Calculated properties

| compound | symmetry | case | theory | electron affinity [eV] | experiment |
|---|---|---|---|---|---|
| cotunnite (PbCl2) | Pnma, #62 | (100) face, d_slab = 15.1 Å | HSE06@PBE | 2.61 | - |
| galena (PbS) | Fm-3m, #225 | (001) face, d_slab = 6.0 Å | r2SCAN | 2.55 | PbS (Fm-3m): electron affinity = 4.6 eV (300 K) |